{"compound": "Au5Ag7", "space_group": "Pmm2", "system": "neutral Ag vacancy (site 2 of 5), 36-atom cell", "method": "PBEsol", "average DOS within approximately ±0.4 eV of the Fermi level [states/eV per atom]": 0.281}
{"compound": "Mn2CoAl2B2", "space_group": "Cmmm", "system": "(100) surface, 4.3 Å film", "method": "HSE12s", "average DOS within approximately ±0.2 eV of the Fermi level [states/eV per atom]": 0.208, "DOS spin polarization near EF [%]": 24.66, "highest spin moment of any atom [μB]": 3.861}
{"compound": "Sc3CuZn3Si2(10-10) slab", "space_group": "No. 189", "system": "22.1 Å thin film", "method": "BEEF-vdW", "vacuum work function [eV]": 3.66}
{"compound": "Rb2CaZn2Se4", "space_group": "C2/m", "system": "(010) surface, 8.2 Å film", "method": "HSE06", "avg. NN distance rNN [Å]": 2.650, "z_max − z_min of the slab's atomic positions [Å]": 6.699, "shortest interatomic distance d_min [Å]": 2.271}
{"compound": "CaTi2Ga4", "space_group": "No. 139", "system": "neutral vacant titanium site, 28 atoms/cell", "method": "r2SCAN", "mean outward relaxation of the nearest neighbours around the defect [Å]": 0.001, "displacement d_max of the most displaced host atom [Å]": 0.067}
{"compound": "ordered In0.375Ga0.25Al0.375P", "space_group": "No. 6", "method": "HSE06", "computed widest DOS gap near the Fermi level EF [eV]": 2.010, "computed HOMO-LUMO gap [eV]": 2.010}
{"compound": "ordered GaSe0.375S0.625", "space_group": "No. 1", "system": "selenium-site chlorine (site 1 of 3), 1 in every 6 substituted", "method": "r2SCAN+D3(BJ)", "remark": "doubtful: the moment doesn't fit the electron count, so bands are partly filled on this k-mesh", "net magnetic moment of the simulation cell (spin only) [μB]": 0.778, "highest spin moment of any atom [μB]": 0.077}
{"compound": "Cs2MoOBr5(1 0 0) slab", "space_group": "No. 107", "system": "11.2 Å thin film", "method": "LDA", "ionization potential (IP) [eV]": 5.30}